- Cu2O(100) with 5.6 bridging OH per nm² (a model of copper's native oxide), reaction C6H11O* + H2O → C6H12O + OH* at a full inhibitor layer of 3-hexyne (bound by hexyne + H* → C6H11*; 2.8 per nm²), 1.43 nm² cell: r2SCAN+rVV10 (remark: the reference surface relaxed to a lower form) lower bound on the transition state's imaginary frequency 55 cm-1, zero-point correction to the transition-state energy (relative to the separated reactants) 0.08 eV
- a-SiO2 (4.1 OH/nm²), etch step (*O)3Si(OH) + HCOOH(g) → (*O)2Si(OCHO)(OH) + *OH (HCOOH breaking the Si-O back bond), reaction site: Si, initial bonds to O: 1.59, 1.62, 1.64 and 1.65 Å, bond broken: 1.62 Å, cell area: 1.45 nm²: r2SCAN+rVV10 (remark: one patch of a glass that a learned potential made; one site of one small amorphous model; the saddle may be that of another motion; the surface is metastable, as it has a lower form; so low a frequency is only rough) lower bound on the transition state's imaginary frequency 124 cm-1
- a-Si3N4 surface model with 4.3 NH2 sites and 4.3 NH sites per nm², etch step (*N)3Si(NH2) + HF(g) + HF(g) → (*N)3SiF + HF(g) + NH3(g) (HF replacing NH2, with a second HF as the proton's relay), reaction site: Si, initial bonds to N: 1.72, 1.75, 1.77 and 1.77 Å, bond broken: 1.72 Å, cell area: 1.16 nm²: r2SCAN+rVV10 (remark: one patch of a glass that a learned potential made; one site of one small amorphous model; the saddle covers only a later part of the step; the surface is metastable, as it has a lower form; so low a frequency is only rough) lower bound on the transition state's imaginary frequency 187 cm-1
- (111) surface of silicon with every outermost atom terminated by a single hydrogen atom, etch step (*Si)2Si(OH)2 + H2O(g) → (*Si)Si(OH)3 + *SiH (H2O breaking the Si-Si back bond; once the site has reacted with 1 H2O), in-plane cell area of 1.15 nm²: r2SCAN+rVV10 (remark: so low a frequency is only rough) lower bound on the transition state's imaginary frequency 135 cm-1